Simulation summary

| Formula | Symmetry | Case | Method | Remark | Result |
|---|---|---|---|---|---|
| InGaZnO4 (amorphous, low density, 5.53 g/cm³) | - | Zn atom (bonded to 3 O at 1.79 to 1.93 Å), non-defective cell, melt-quench realization 3 | r²SCAN with semicore states | such values missed their lab check; a learned potential made the glass | zinc-67 quadrupolar coupling C_Q 52.8 MHz |
| aqueous equilibrium [SiF2(OH)3]⁻ ⇌ [SiO2F2]²⁻ + H2O + H⁺ | - | - | r²SCAN-D4/SMD//B3LYP-D4 with 12 explicit outer waters | the same calculation in ωB97M-V/SMD missed its lab check; the method's mean absolute error on like measurements is 2.6 log units | pK_a at 25 °C 7.9 |
| ScCuSi | Pnma | r²SCAN meta-GGA geometry, axes labelled c, a, b from longest to shortest | HSE06 + Boltzmann transport with a constant mean free path | the same calculation in r2SCAN missed its lab check | normal Hall coefficient at 295 K (low field along a, negative for n-type conduction) 2.73 ×10⁻¹⁰ m³/C; ordinary Hall coefficient R0 at 295 K in a weak field parallel to b (negative for electron-like carriers) -3.23 ×10⁻¹⁰ m³/C; low-field ordinary Hall coefficient RH at 295 K for B ∥ c 27.1 ×10⁻¹⁰ m³/C; direction-averaged ordinary low-field Hall coefficient RH at 295 K (negative for electrons) 8.87 ×10⁻¹⁰ m³/C |
| a free-standing (100) film of 6 cation layers cut from non-polar orthorhombic (Pbcn) ZrO2 | - | indexed on a 5.0 × 5.6 × 5.2 Å cell, in-plane lattice relaxed, with areas as cut, bare | LDA on r²SCAN+rVV10 geometries | not checked against measurements; the Pbcn crystal isn't quite a minimum; the film left that phase as it relaxed, and what it became depends on the search | slab energy in excess of the bulk crystal divided by the total area of both surfaces 1.370 J/m2; energy measured from that of the bulk P21/c monoclinic structure 612.9 meV per cation; magnitude of the vacuum-level step across the film 0.26 eV |
| substrate-free Hf0.5Zr0.5O2 film with a thickness of 5 cation layers, cut parallel to the (111) plane of the polar Pca21 crystal | - | polar c axis, layer-by-layer Hf/Zr ordering, 4 adsorbed HF per face per 45 Å² surface unit cell | r²SCAN+rVV10 | not checked against measurements | average bond length in cation layer 1 from the positive polar surface 2.115 Å; average bond length in cation layer 2 from the positive polar surface 2.134 Å; average bond length in cation layer 3 from the positive polar surface 2.132 Å; average bond length in cation layer 4 from the positive polar surface 2.131 Å; average bond length in cation layer 5 from the positive polar surface 2.111 Å |
| elementary step AlI2* + CuCl* → AlClI2* + Cu* on Al-terminated θ-CuAl2(001) | - | - | RPBE//rev-vdW-DF2 | - | reaction barrier referenced to the separately adsorbed reactants 0.27 eV |
| gas-phase reaction Ta(NEtMe)5 → Ta(NHMe)(NEtMe)4 + C2H4 | - | - | ωB97M-V//PBE0-D3(BJ) | not checked against measurements | one-step activation enthalpy at 298 K 266.4 kJ mol⁻¹; Gibbs activation energy of the one-step reaction at 298 K and 1 bar 268 kJ mol⁻¹; Gibbs activation energy of the one-step reaction at 500 K and 1 bar 269 kJ mol⁻¹; Gibbs activation energy of the one-step reaction at 700 K and 1 bar 269 kJ mol⁻¹ |
| C | Fd-3m | Rh on C's site, charge +1, no free-carrier scattering, 1e20 defects/cm³ | PBEsol (partly with r²SCAN force constants) + T-matrix and Boltzmann transport | the same calculation in r2SCAN missed its lab check on dopants that give free carriers; from a small supercell, whose images affect the defect strongly | lattice thermal conductivity (LTC) at T = 200 K 740 W/m-K; lattice thermal conductivity (LTC) at T = 400 K 508 W/m-K; lattice thermal conductivity (LTC) at T = 600 K 441 W/m-K |